First-principles data

barium strontium niobium oxide BaSr2Nb3O9 in P4/mmm, -2.25% biaxial strain in the (001) plane, other dimensions held; GGA-PBEsol; mean in-plane stress, positive in tension -11.84 GPa
PtPd2Cd intermetallic in C2/m, +2.25% biaxial strain in the (100) plane, other dimensions held; PET-MAD-S 1.6 (machine-learned potential); mean in-plane stress, positive in tension 6.592 GPa
In (indium) in I-43d, -3% biaxial strain in the (001) plane, other dimensions held; r2SCAN meta-GGA; mean in-plane stress, positive in tension -3.134 GPa
Mg2CdPb intermetallic in Pmm2, -3% biaxial strain in the (100) plane; GGA-PBE; mean in-plane stress, positive in tension -0.056 GPa